Computed values

SrMnWO6 (P312) by DFT (PBEsol) -> elastic Debye temperature 397.4 K